How well do first-principles methods describe cubic CdIn2S4?

### Density
| source | value | notes |
|---|---|---|
| PBEsol | 4.883 g/cm³ | calculated |
| r²SCAN+rVV10 | 4.86 g/cm³ | calculated |
| LDA | 5.01 g/cm³ | calculated |
| PBE | 4.667 g/cm³ | calculated |
| r2SCAN | 4.8 g/cm³ | calculated |
| HSE06 | 4.81 g/cm³ | calculated |
| measured | 4.934 g/cm³ | spinel, calculated from X-ray cell |
| measured | 4.85 g/cm³ | cadmoindite, given as specific gravity |
| measured | 4.93 g/cm³ | spinel |
| measured | 5 g/cm³ | - |

### Lattice constant a
| source | value | notes |
|---|---|---|
| LDA | 10.75 Å | calculated |
| BLYP | 11.23 Å | calculated |
| AM05 | 10.87 Å | calculated |
| MS2 | 10.9 Å | calculated |
| PBE | 11.02 Å | calculated |
| r2SCAN | 10.92 Å | calculated |
| LAK | 11.04 Å | calculated |
| revPBE+D3 | 10.85 Å | calculated |
| PBE0 | 10.9 Å | calculated |
| rev-vdW-DF2 | 10.94 Å | calculated |
| PBEsol | 10.85 Å | calculated |
| HSEsol | 10.8 Å | calculated |
| HSE06 | 10.9 Å | calculated |
| vdW-DF-cx | 10.88 Å | calculated |
| measured | 10.819 Å | spinel |

### Static dielectric constant
| source | value | notes |
|---|---|---|
| r²SCAN+D4 | 12.4 | calculated |
| r²SCAN0 | 11.9 | calculated |
| HSE06+D3 | 11.7 | calculated |
| PBE | 14.3 | calculated |
| LDA | 13.2 | calculated |
| PBE+D3 | 13.3 | calculated |
| HSEsol | 12.1 | calculated |
| RPBE | 15 | calculated |
| r²SCANh | 12.2 | calculated |
| revPBE | 14.8 | calculated |
| PBEsol | 13.4 | calculated |
| r2SCAN | 12.6 | calculated |
| HSE06 | 12.5 | calculated |
| PBE0 | 12.4 | calculated |
| measured | 17 | - |